DFT results

| formula | symmetry | case | theory | formation energy per atom [eV atom⁻¹] | lab value |
|---|---|---|---|---|---|
| iron trisulfide | Pnnm, #58 | - | DFT-PBE | -0.29 | - |
| Zr2Al | Cmmm | - | DFT-r2SCAN | -0.33 | - |
| LiRhPb | Pnma | - | DFT-r2SCAN | -0.28 | - |
| NaSrN | P4/nmm | - | DFT-r2SCAN | -0.20 | - |
| Ba2 Ir1 O6 Sc1 | Fm-3m, #225 | - | DFT-PBE | -2.38 | - |
| F6 Na1 Rb2 Sb1 | Fm-3m, #225 | - | DFT-r2SCAN | -2.78 | - |
| tantalum(IV) bromide | C2/m, #12 | - | r2SCAN+rVV10 | -1.04 | TaBr4 (phase not stated): formation enthalpy = -520 kJ/mol |
| Cu3 O8 Pb2 Sm1 Sr2 | P4/mmm, #123 | - | DFT-r2SCAN | -1.91 | - |
| Co1 In5 Na1 | P4/mmm, #123 | - | DFT-r2SCAN | -0.06 | - |
| Ge1 Li2 O5 Ti1 | Pmn2_1, #31 | - | DFT-r2SCAN | -2.53 | - |
| Bi1 Fe1 Pd6 | Fm-3m, #225 | - | DFT-r2SCAN | -0.16 | - |
| thallic fluoride | I-4, #82 | - | r2SCAN+rVV10 | -1.99 | TlF3 (Pnma): formation enthalpy = -136.9 kcal/mol (298 K) |
| Ba1 Cl1 Lu1 O2 | Cmcm, #63 | - | DFT-r2SCAN | -3.33 | - |
| PdTiCl6 | C2 | no spin | r2SCAN+U+rVV10 | -1.27 | - |
| potassium trichloronickelate(II) | Imma, #74 | - | r2SCAN+U | -1.49 | - |
| Al1 Bi2 Mn1 O6 | Pc, #7 | - | r2SCAN+U+rVV10 | -2.02 | - |
| NpOsPt | Cm | - | DFT-PBE | -0.28 | - |
| O2 Rb1 Sc1 | P6_3/mmc, #194 | - | r2SCAN+rVV10 | -3.01 | - |
| manganese tungsten oxide | I4_1md, #109 | - | r2SCAN+U | -2.16 | MnWO4 (P2/c): formation enthalpy = -315.52 kcal/mol, or -2.2804 eV/atom (298 K, derived using literature thermochemical data, hydrogen reduction equilibrium) |
| K4NiGe4 | I-4 | - | DFT-r2SCAN | -0.17 | - |
| LaLuSb | I4/mmm | - | DFT-r2SCAN | -0.97 | - |
| Al2 Cs1 F6 | R-3m, #166 | - | DFT-r2SCAN | -3.42 | - |
| K1 Mn1 O8 S2 | C2/m, #12 | - | r2SCAN+U | -1.84 | - |
| cesium manganate(VI) | Pnma, #62 | - | r2SCAN+U | -1.71 | - |